According to r2SCAN meta-GGA, a neutral Au vacancy in B2 AuZn [Pm-3m] (32-atom cell) has a D(E) averaged from about 0.4 eV below to about 0.4 eV above E_F of 0.233 states/eV per atom. At the DFT (PBE) level, molybdenum mononitride (MoN) [P3m1] shows a D(E) averaged from about 0.4 eV below to about 0.4 eV above E_F of 0.566 states/eV per atom. According to DFT-LDA, delta-Ni2Al3 [P-3m1] has a D(E) averaged from about 0.4 eV below to about 0.4 eV above E_F of 0.291 states/eV per atom. At the DFT-LDA level, a neutral In vacancy (next to 4 As) in In3NAs2 [P3m1] (24-atom cell) shows a D(E) averaged from about 0.4 eV below to about 0.4 eV above E_F of 0.291 states/eV per atom. At the DFT (PBE) level, a substitutional Mo impurity at the Ta site in tantalum phosphide (TaP) [P-6m2] ((0001)-oriented, in-plane biaxial strain of -1.2%, 1 of 18 sites doped) shows a D(E) averaged from about 0.4 eV below to about 0.4 eV above E_F of 0.176 states/eV per atom. At the WC level, A15 niobium-germanium (remark: doubtful) shows a D(E) averaged from about 0.4 eV below to about 0.4 eV above E_F of 1.034 states/eV per atom. According to revTPSS, Ba1 Nb2 O6 Sr1 [Cmmm] has a D(E) averaged from about 0.4 eV below to about 0.4 eV above E_F of 0.239 states/eV per atom. According to DFT (PBEsol), a substitutional As impurity at the C site (site 5 of 5) in C5 Si4 Ta1 [P3m1] (substituted fraction x = 1/20) has a D(E) averaged from about 0.4 eV below to about 0.4 eV above E_F of 0.203 states/eV per atom. According to DFT (PBEsol), WMoN2 [Cm] has a D(E) averaged from about 0.4 eV below to about 0.4 eV above E_F of 0.525 states/eV per atom. According to optB88-vdW, a substitutional Ti impurity at the Nb site in As1 Nb1 P1 Ta1 [Imm2] (Ti doping level: 20%) has a D(E) averaged from about 0.4 eV below to about 0.4 eV above E_F of 0.302 states/eV per atom. At the optB88-vdW level, a substitutional As impurity at the Sn site (next to 2 Ge and 2 Sn) in Ge1 Si1 Sn2 [Pmm2] (biaxial ε_∥ = +0.5% on (001) ≡ {001}_tet, 6.25% As) (remark: doubtful) shows a D(E) averaged from about 0.4 eV below to about 0.4 eV above E_F of 0.158 states/eV per atom. According to GFN1-xTB (tight binding), a substitutional P impurity at the Ge site (site 9 of 15) in Ge15 Sn1 [Cm] (substituted fraction x = 1/30) has a D(E) averaged from about 0.4 eV below to about 0.4 eV above E_F of 0.139 states/eV per atom.